DFT results

formula  case  functional  remark  ΔE‡ from the separately adsorbed reactants [eV]
reaction (MeCp)* + O* → cyclo[C(CH2)CHCHCHCH]* + OH* on Rh(211)  -  RPBE//rev-vdW-DF2  -  1.32
reaction Mo(N(CH3)2)* + O* → Mo(CH3NCH2)* + OH* on Mo(111)  -  r2SCAN+rVV10//rev-vdW-DF2  the same calculation in rev-vdW-DF2 missed its lab check  1.11
the reaction tmm* + O* → CH2C(CH)CH2* + OH* on Ru(10-15)  tmm: trimethylenemethane  r2SCAN+rVV10//rev-vdW-DF2  the same calculation in rev-vdW-DF2 missed its lab check  1.69